Simulation summary

MnCu7 (space group Fm-3m)
functional: r²SCAN
bulk modulus K: 149 GPa

monoclinic Cs<sub>3</sub>AsO (space group Cm)
functional: r²SCAN
bulk modulus K: 14 GPa

K3SiF7 (space group P4/mbm)
functional: r²SCAN
bulk modulus K: 36 GPa

tetragonal La<sub>2</sub>AlO<sub>3</sub>N (space group I4mm)
functional: r²SCAN
bulk modulus K: 181 GPa